Computed values

BaPdGe3, thin film exposing the (100) face, thickness ≈ 9 Å, Ni substituted for the outermost Pd
functional: HSEsol
work function: 3.75 eV